Computed values

We ran r²SCAN+D3(BJ)-ATM on a neutral S-site vacancy (V_S) in MgCdSTe (Pmm2) (supercell size: 32 atoms, reference: pure elements) and found that its formation energy is 3.81 eV.

We ran HSE06 on a neutral Hf-on-Rh antisite (Hf_Rh) in ScHfIrRh (F-43m) (supercell size: 32 atoms, reference: pure elements) (remark: doubtful: it includes the strain energy of another functional's geometry) and found that its formation energy is 3.81 eV.

When a neutral Al-on-La antisite (Al_La) in La2CoAl8 (P4/mmm) (supercell size: 33 atoms, reference: pure elements) is calculated with vdW-DF-cx (remark: doubtful: it includes the strain energy of another functional's geometry), the formation energy is 2.54 eV.

When a neutral Zn-on-Y antisite (next to 4 Cu, 3 Ga and 1 Zn) in Y4Cu2ZnGa (R-3m) (32-atom cell, from the pure elements) is calculated with HSE06 (remark: doubtful: it includes the strain energy of another functional's geometry), the formation energy is 1.00 eV.

We ran HSE06 on a neutral Sc-site vacancy (V_Sc) in ScCoPdZn (F-43m) (supercell size: 32 atoms, reference: pure elements) (remark: doubtful: it includes the strain energy of another functional's geometry) and found that its formation energy is 3.60 eV.

We ran PBEsol on a neutral Zn-on-Hf antisite (13-fold site) in Hf3Pt2PdZnIn2 (Cm) (27-atom cell, from the pure elements) (remark: doubtful: it relaxed to a cell whose proportions differ from the given one's by over 8%) and found that its formation energy is 1.65 eV.

When a neutral vanadium-on-Co antisite in VCo2Ga3 (P4/mmm) (supercell size: 24 atoms, reference: pure elements) is calculated with r2SCAN (remark: doubtful), the formation energy is 0.12 eV.

We ran r²SCAN+SOC on a neutral Zn-site vacancy (V_Zn) (site 1 of 4) in Ca3LaZn8 (P3) (supercell size: 36 atoms, reference: pure elements) (remark: doubtful: it includes the strain energy of another functional's geometry) and found that its formation energy is 1.60 eV.